| Crystal | Symmetry | Functional | Formation energy [eV/atom] |
|---|---|---|---|
| monoclinic ordered Cs0.5K0.5FeS2 | C2 | r²SCAN+rVV10 | -1.05 |
| hexagonal Mn2Ge | P-62m | r²SCAN | -0.18 |
| Li6CrI8 | I4/mmm | r²SCAN+U+rVV10 | -1.20 |
| tetragonal LaRh2Si2 | I4/mmm | r²SCAN | -1.13 |
| orthorhombic C2H2Cs2N10 | P212121 | r²SCAN+rVV10 | -0.11 |
| triclinic C14H11DyN2O11 | P-1 | r²SCAN+rVV10 | -0.82 |
| AcAgMo2O8 | P-3m1 | r²SCAN | -2.25 |
| VCrB2 | Amm2 | r²SCAN | -0.67 |